Calculated properties

Ba4Bi3NaO (I4/mcm) by GGA-PBEsol -> hole conductivity effective mass (directional harmonic mean) 0.574 m₀
ordered In0.5Al0.5N (P3m1), +3% uniaxial strain along [0001] by GGA-PBEsol -> hole conductivity effective mass (directional harmonic mean) 0.305 m₀, strain energy 9.379 meV per atom, uniaxial stress (+ tensile, − compressive) 7.948 GPa